rutile SnO₂ (No. 136), indium on the tin site, charge +1, spin 1, about C2v symmetry, nucleus: Sn with 6 O at 2.05 to 2.08 Å, 4.79 Å from the atom with the most spin, mean of 4 alike by HSE06 (remark: the isotropic part lacks core polarization) => A(¹¹⁹Sn) principal value (smallest in magnitude) 7.67 MHz, intermediate-magnitude principal value of the ¹¹⁹Sn hyperfine tensor 9.00 MHz, largest-magnitude principal value of the ¹¹⁹Sn hyperfine tensor 9.11 MHz